We ran r2SCAN meta-GGA on the bound N–vacancy pair, with the vacancy on the Mo site, in Mo2C (molybdenum hemicarbide) in #60 (remark: not checked against measurements; the lowest interstitial has a host atom off its site, which may take a high barrier to reach; in the undisturbed crystal it would dissolve less, bind to vacancies more strongly and perhaps move faster) and found that its log10 of the vacancy concentration per host atom required to trap 50% of the N at 100 °C is -13.7, its log10 of the vacancy concentration per host atom required to trap 50% of the N at 400 °C is -7.6 and its log10 of the vacancy concentration per host atom required to trap 50% of the N at 800 °C is -4.8.
We ran r2SCAN+rVV10 on CF4 adsorbed on bare GaAs(110) (coverage 0.74 per nm², intact) and found that its surface deformation energy is 0.00 eV, its deformation energy of the adsorbate is 0.00 eV, its interaction energy of the strained adsorbate and surface in the distortion/interaction analysis is -0.23 eV, its change in nonlocal dispersion energy on adsorption is -0.16 eV, its zero-point energy change upon adsorption (ΔZPE) is 0.01 eV and its highest-frequency harmonic mode of the adsorbate is 1250 cm-1.